First-principles data

According to DFT-r2SCAN, trigonal ZnCdO2 (P3m1, trigonal) (-1.5% biaxial strain in the (0001) plane, other dimensions held) has a strain energy per atom of 5.078 meV/atom and a mean in-plane stress (negative in compression) of -3.824 GPa.

At the PET-OMat-S+D3(BJ) (machine-learned potential) level, cubic TiSnBa2O6 (Fm-3m, cubic) (+2% biaxial strain in the (001) plane, other dimensions held) shows a strain energy per atom of 11.40 meV/atom and a mean in-plane stress (negative in compression) of 6.385 GPa.